r2SCAN run on Y2Ni4Zn5 in Fmmm finished: plasma frequency = 3.32 eV, rms Fermi velocity = 3.62 ×10⁵ m/s, resistivity times mean free path = 17.9 ×10⁻¹⁶ Ω m², lowest plasma frequency = 2.64 eV, highest plasma frequency = 4.10 eV, resistivity times mean free path along best axis = 12.5 ×10⁻¹⁶ Ω m²
r2SCAN run on BaPdSn6 in P4/mmm finished: plasma frequency = 4.24 eV, rms Fermi velocity = 5.81 ×10⁵ m/s, resistivity times mean free path = 17.9 ×10⁻¹⁶ Ω m², lowest plasma frequency = 4.19 eV, highest plasma frequency = 4.33 eV, resistivity times mean free path along best axis = 15.4 ×10⁻¹⁶ Ω m²
r2SCAN run on Ce4N2S3 in C2/m finished: plasma frequency = 0.81 eV, rms Fermi velocity = 0.92 ×10⁵ m/s, resistivity times mean free path = 109 ×10⁻¹⁶ Ω m², lowest plasma frequency = 0.49 eV, highest plasma frequency = 1.10 eV, resistivity times mean free path along best axis = 72.9 ×10⁻¹⁶ Ω m²
r2SCAN run on CoNi9Zn2 in P4/mmm finished: plasma frequency = 5.06 eV, rms Fermi velocity = 4.19 ×10⁵ m/s, resistivity times mean free path = 10.1 ×10⁻¹⁶ Ω m², lowest plasma frequency = 4.62 eV, highest plasma frequency = 5.26 eV, resistivity times mean free path along best axis = 8.89 ×10⁻¹⁶ Ω m²
r2SCAN run on CoAl2 in P4/mmm finished: plasma frequency = 5.88 eV, rms Fermi velocity = 6.45 ×10⁵ m/s, resistivity times mean free path = 11.1 ×10⁻¹⁶ Ω m², lowest plasma frequency = 4.72 eV, highest plasma frequency = 6.39 eV, resistivity times mean free path along best axis = 9.46 ×10⁻¹⁶ Ω m²
r2SCAN run on Ba3In3Sn in C2/m finished: plasma frequency = 2.00 eV, rms Fermi velocity = 3.36 ×10⁵ m/s, resistivity times mean free path = 42.9 ×10⁻¹⁶ Ω m², lowest plasma frequency = 1.00 eV, highest plasma frequency = 3.12 eV, resistivity times mean free path along best axis = 18.3 ×10⁻¹⁶ Ω m²
r2SCAN run on SrCa2Au in Pnma finished: plasma frequency = 2.19 eV, rms Fermi velocity = 2.83 ×10⁵ m/s, resistivity times mean free path = 32.2 ×10⁻¹⁶ Ω m², lowest plasma frequency = 2.07 eV, highest plasma frequency = 2.29 eV, resistivity times mean free path along best axis = 31.4 ×10⁻¹⁶ Ω m²
r2SCAN run on Sc8MgAg2 in C2/m finished: plasma frequency = 1.84 eV, rms Fermi velocity = 1.65 ×10⁵ m/s, resistivity times mean free path = 26.2 ×10⁻¹⁶ Ω m², lowest plasma frequency = 1.62 eV, highest plasma frequency = 2.05 eV, resistivity times mean free path along best axis = 22.3 ×10⁻¹⁶ Ω m²